First-principles data

Pd9AuSn2 (space group P4/mmm), neutral Pd vacancy (site 1 of 4), 24-atom cell, from the pure elements / rev-vdW-DF2 (remark: doubtful: it includes the strain energy of another functional's geometry) / defect formation energy 1.21 eV